Simulation summary

Within GGA-PBEsol, a v_Ir^{0} center (site 2 of 3) in Ti4Ir3 in P-1 (28-atom simulation cell) is found to have a mean density of states in a window of roughly ±0.4 eV centred on E_F of 0.795 states/eV per atom.